First-principles data

formula  space group  system  method  result
Nb5Si2P  Fmmm, orthorhombic  germanium-for-silicon substitution, 1/8 substitution  PET-MAD-S 1.6 (machine-learned potential)  substitutional energy 0.68 eV
W2MoAl  Ama2, orthorhombic  -  HSE12  D(E) averaged from about 0.4 eV below to about 0.4 eV above E_F 0.297 states/eV per atom